{"formula": "tetragonal TiBi2", "sg": "No. 140", "case": "(101) slab, 6.7 Å thin film", "xc": "HSE06", "calculated band-gap energy [eV]": 0.00}
{"formula": "SrPdZnSn2", "case": "(100)-oriented film, ~9 Å thick, indexed on the ordered crystal's axes", "xc": "HSE06", "calculated band-gap energy [eV]": 0.00}